First-principles data

- ZrNi6Al (P4/mmm), at 16 GPa: AM05 volume 10.9 Å³/atom
- rhombohedral Co$_{4}$As$_{3}$PSeS$_{3}$ (R3): PET-OMat-S (machine-learned potential) compression modulus 132 GPa
- tetragonal Sc$_{4}$Ti$_{4}$Si$_{3}$Ge (I4mm): PET-OMat-S (machine-learned potential) G$_{VRH}$ 50.91 GPa, VRH Young's modulus 129.8 GPa, ω$_{max}$(Γ) of the simulation cell 325.3 1/cm, mixing enthalpy with respect to P4/nmm ScTiSi and P4/nmm ScTiGe 0.395 meV atom⁻¹, ν (Hill average) 0.274, polycrystalline longitudinal sound velocity 6.401 km s⁻¹
- LiTaOsSi (F-43m): SCAN electron band mass 0.32 m_0
- cubic TiRu$_{3}$C (Pm$\bar{3}$m): optB86b-vdW compression modulus 281 GPa
- tetragonal TiMoCu (P4/nmm): HSE06 electronic DOS in a window of about ±0.2 eV centered on the Fermi energy 0.381 states/eV per atom
- Hf3TaCN3 (Pm-3m): SOGGA electronic DOS in a window of about ±0.2 eV centered on the Fermi energy 0.291 states/eV per atom
- rhombohedral Mg$_{2}$Zn$_{2}$S$_{3}$Te (R3m), +0.75% biaxial strain in the (0001) plane: HSE06 strain along the (0001) plane normal -0.464 %
- hexagonal Sc$_{2}$SeS (P6$_{3}$/mmc): PBEsol electronic DOS in a window of about ±0.2 eV centered on the Fermi energy 0.353 states/eV per atom, G$_{VRH}$ 59.29 GPa, VRH Young's modulus 149.0 GPa, C$_{11}$ 155.7 GPa, C$_{12}$ 68.46 GPa, C$_{13}$ 73.25 GPa
- monoclinic MgZn$_{2}$Ge$_{3}$As$_{6}$ (C2): MS1 electronic DOS in a window of about ±0.4 eV centered on the Fermi energy 0.086 states/eV per atom
- rhombohedral Pb$_{4}$SnS$_{4}$Se (R3m): PBEsol formation enthalpy -0.54 eV/atom
- Ge4S2SeTe (Cm), at 0.5 GPa: r²SCAN (remark: without LO-TO splitting) top zone-centre optical mode 274 1/cm
- CdSi (Cmcm): vdW-DF-cx volume 21.8 Å³/atom
- monoclinic NaNiO$_{2}$ (sodium nickel oxide) (P2$_{1}$/c): r²SCAN lowest zone-centre optic mode frequency (negative when imaginary) 151.9 1/cm
- tetragonal BaZn$_{2}$GeAs (I4mm): SevenNet-0 (machine-learned potential) G$_{VRH}$ 11.85 GPa, VRH Young's modulus 32.90 GPa, C$_{11}$ 68.31 GPa, C$_{12}$ 29.41 GPa, C$_{13}$ 44.15 GPa, C$_{33}$ 73.42 GPa
- CaLaNb2O6 (R32): SevenNet-l3i5 (machine-learned potential) volume 13.2 Å³/atom
- TaVCu6Zn4 (I4/mmm), at 5 GPa: PBEsol calculated bandgap 0.00 eV
- monoclinic MgZnSi$_{2}$As$_{4}$ (Pc): r2SCAN+D3(BJ) electron band mass 0.31 m_0
- tetragonal LaCuGa$_{6}$ (P4/mmm): r2SCAN+SOC calculated bandgap 0.00 eV
- tetragonal AgIn$_{2}$PSe$_{2}$ (I$\bar{4}$m2): WC volume 26.7 Å³/atom
- tetragonal NbTiGe (I4/mmm): HSE06 electronic DOS in a window of about ±0.2 eV centered on the Fermi energy 0.416 states/eV per atom, G$_{VRH}$ 82.43 GPa, VRH Young's modulus 213.2 GPa, C$_{11}$ 245.2 GPa, C$_{12}$ 148.1 GPa, C$_{13}$ 106.5 GPa
- hexagonal TiPtAl (P6$_{3}$/mmc): r²SCAN lowest zone-centre optic mode frequency (negative when imaginary) 87.89 1/cm
- orthorhombic HfTi$_{3}$CN$_{2}$ (Imm2): PBEsol lowest zone-centre optic mode frequency (negative when imaginary) 202.7 1/cm, total EPC strength λ 0.663, electron MFP at room temperature 2.747 nm
- orthorhombic MoGeSi (F222), on the lattice of TiGeSi: r²SCAN electronic DOS in a window of about ±0.2 eV centered on the Fermi energy 0.132 states/eV per atom